Simulation summary

Calculations on C6H8N2O2 (P21/c) with HSE06+D3(BJ) yield a lowest zone-centre optic mode frequency (negative when imaginary) of 41.55 cm⁻¹.

Calculations on C$_8$H$_{12}$O$_4$ (P$\bar{1}$) (at 4 gigapascals) with r2SCAN+D3(BJ) yield a lowest zone-centre optic mode frequency (negative when imaginary) of 98.98 cm⁻¹.

Calculations on Pb$_2$ScO$_3$F (P4/nmm) with SevenNet-l3i5 (machine-learned potential) yield a lowest zone-centre optic mode frequency (negative when imaginary) of -119.7 cm⁻¹.

Calculations on ordered Mg$_{0.5}$Cd$_{0.5}$Cu$_2$P$_2$ (C2/m) with MACE-MPA-0 (machine-learned potential) yield a lowest zone-centre optic mode frequency (negative when imaginary) of 44.20 cm⁻¹.

Calculations on Pb$_4$SbAsBr$_2$ (I$\bar{4}$m2) with PET-OMat-S (machine-learned potential) yield a lowest zone-centre optic mode frequency (negative when imaginary) of -34.77 cm⁻¹.

With PET-OMat-S (machine-learned potential), we obtain for RbMgCrI$_6$ (P312) a lowest zone-centre optic mode frequency (negative when imaginary) of 34.02 cm⁻¹.

Calculations on ScNiPd3In (R3m) with DFT (PBEsol) yield a lowest zone-centre optic mode frequency (negative when imaginary) of -59.93 cm⁻¹.

Calculations on KInF$_3$ (R3) with DFT (PBEsol) yield a lowest zone-centre optic mode frequency (negative when imaginary) of 62.18 cm⁻¹, an average electronic part of the relative permittivity of 2.693, an isotropically averaged refractive index n(λ → ∞) of 1.641 and a birefringence n$_∥$ − n$_⊥$ relative to the optic axis of 0.000.

Calculations on HgAg$_4$ (Immm) with SevenNet-l3i5 (machine-learned potential) yield a lowest zone-centre optic mode frequency (negative when imaginary) of 34.65 cm⁻¹.

With MACE-MPA-0 (machine-learned potential), we obtain for Sc$_2$PtCoGa$_4$ (Amm2) a lowest zone-centre optic mode frequency (negative when imaginary) of 85.82 cm⁻¹.

With MACE-MPA-0 (machine-learned potential), we obtain for Ru$_3$Ni$_2$Co$_2$ (R$\bar{3}$m) a lowest zone-centre optic mode frequency (negative when imaginary) of 68.89 cm⁻¹.

Calculations on Nb$_2$WCo$_4$Cu (Pmmm) with PET-OMat-S (machine-learned potential) yield a lowest zone-centre optic mode frequency (negative when imaginary) of 95.07 cm⁻¹.